Simulation summary

[DFT-PBE] ordered AlSb0.5As0.5 in No. 115: shear modulus (Hill average) = 33.62 GPa, Young's modulus (Hill average) = 84.37 GPa, energy of mixing from AlSb and AlAs in the F-43m structure = 32.70 meV/atom
[DFT-PBE] ordered Ta0.5Nb0.5Fe2Al in No. 166, (11-20) surface, 4.2 Å thin film (remark: doubtful): mean distance to the nearest neighbour = 2.409 Å, distance between the film's outermost nuclei = 2.283 Å, shortest distance between two atoms = 2.371 Å
[revPBE] MoB4 in Immm, (110) surface, 7.6 Å film (remark: doubtful: it includes the strain energy of another functional's geometry): surface energy = 1.87 J/m²
[PBE+D3(BJ)] Mg2AsI in No. 160, (11-20) surface, 8.8 Å thin film: calculated smallest direct gap = 1.529 eV
[SevenNet-0 (machine-learned potential)] Na in P63/mmc, (0001) surface, 6.2 Å film: surface energy = 0.09 J/m² [expt.: Na (bcc, Im-3m): mean surface energy = 0.273 J/m² (polycrystal, ultrasonic measurement)]
[Tersoff (force field)] germanium in No. 164, neutral vacancy, 36-atom cell, chemical potentials of the pure elements: defect formation energy = 3.61 eV [expt.: Ge (Fd-3m): vacancy formation energy = 2 eV (from quenched-in acceptor attributed to vacancy, quenching)]
[DFT-PBEsol] ordered Mg0.25Zn0.25Cd0.5O in No. 38: mean electron mass = 0.14 electron masses
[PET-MAD-S 1.6+D3(BJ) (machine-learned potential)] thallium gallium disulfide in No. 156, ultrathin sheet, 2 ML: cleavage energy = 0.35 J/m²
[DFT-PBE] NaHg in No. 63, (0 0 1) surface, 8.0 Å thin film: density of states within about 0.2 eV of the Fermi level = 0.397 states/eV per atom
[DFT-PBEsol] ordered Ga1.5Al0.5O3 in No. 146, Hg incorporated on the Al sublattice, sublattice concentration 1/4: lattice constant a = 5.013 Å, lattice constant c = 13.49 Å, mean distance from the doped site to its 6 nearest neighbours = 2.225 Å, change in volume per atom = 3.835 %
[DFT-PBEsol] HfTa2C3 in No. 10, Nb incorporated on the Ta sublattice (site 2 of 3), 25% Nb doping: density of states within about 0.4 eV of the Fermi level = 0.285 states/eV per atom
[PW91] RbBe2BO3F2 in No. 155, neutral Be vacancy, 36-atom cell, chemical potentials of the pure elements (remark: doubtful: it includes the strain energy of another functional's geometry): defect formation energy = 10.13 eV
[DFT (LDA)] lanthanum yttrium oxide in No. 156, (11-20) surface, 7.6 Å thin film (remark: doubtful: it includes the strain energy of another functional's geometry): surface energy = 1.31 J/m²
[DFT (r2SCAN)] 2H-WSSe in No. 186, ultrathin sheet, layer number N = 1 (remark: doubtful): ionization potential = 5.98 eV
[SevenNet-l3i5 (machine-learned potential)] LiTiO2 in No. 141, (0 0 1) surface, 8.4 Å thin film: surface energy = 0.84 J/m²
[DFT (r2SCAN)] B2 MgPd, neutral antisite Mg on the Pd sublattice, 32-site supercell: mean outward shift of the defect site's first shell of neighbours = 0.105 Å, largest shift of a host atom = 0.105 Å
[PBE+D3(BJ)] berndtite (tin disulfide) in No. 164, ultrathin sheet, 2 ML: electron affinity = 5.26 eV [expt.: SnS2 (P-3m1): electron affinity = 4.24 eV]
[DFT-PBE] GaAlNAs in No. 156, (11-20) surface, 5.3 Å thin film: electron affinity = 4.18 eV
[DFT-PBEsol] perovskite barium zirconium sulfide in No. 62, (0 0 1) surface, 10.4 Å thin film: electron affinity = 4.87 eV
[LAK] Ga2AlAsSb2 in No. 44, (0 1 0) surface, 8.5 Å thin film: calculated band gap = 0.99 eV
[DFT-PBE] chalcopyrite zinc germanium phosphide, (1 1 0) surface, 7.8 Å thin film: electron affinity = 4.61 eV [expt.: ZnGeP2 (I-42d): electron affinity = 3.58 eV]
[MS2] rocksalt lead telluride in No. 225, neutral Pb vacancy, 32-site supercell (remark: doubtful: the moment doesn't fit the electron count, so bands are partly filled on this k-mesh): net spin moment of the cell = 0.803 μB, largest spin moment on one atom = 0.060 μB
[DFT-PBE] In2AlN3 in No. 36, neutral N vacancy (next to 2 Al), 24-atom cell, chemical potentials of the pure elements: defect formation energy = 2.76 eV
[DFT-PBE] InAl2NP2 in No. 156, (11-20) surface, 7.5 Å thin film: mean distance to the nearest neighbour = 2.177 Å, distance between the film's outermost nuclei = 6.853 Å, shortest distance between two atoms = 1.865 Å